Simulation summary

Q: What does r²SCAN+U give for Rb2MnV2O7 (P42/mnm)?
A: The volume is 18.2 Å³/atom.

Q: What does HSE06 give for Zn3FeSe3S (Pmm2)?
A: The net moment is 0.00 μB/atom.

Q: What does r²SCAN+rVV10 give for Mg2ZnP2 (P2/m)?
A: The net moment is 0.00 μB/atom.

Task: estimate the HSE06+D3 result for Pt2IBr3 (Cc).
Answer: energy of formation -0.26 eV/atom